Calculated properties

| compound | system | functional | remark | integrated IR absorption intensity per cell, summed over both in-plane polarisations [km/mol] |
|---|---|---|---|---|
| SiO$_2$(101) (α-cristobalite, 4.9 single silanols/nm²) | band of the Si-O stretch of O bonded to Hf and Si (mixed with the Hf-O stretch of O bonded to Hf and Si; one mode per cell) at the reacting site before the step O-Hf(NEtMe)(OH)2* + H2O → O-Hf(OH)3* + HNEtMe (earlier: Hf(NEtMe)4 binds at O-H and loses NEtMe as HNEtMe, then H2O replaces the grafted group's NEtMe with OH, releasing HNEtMe (twice)), 1.6 nm² cell | DFT (PBEsol) | not checked against measurements; rough, from few k-points | 110 |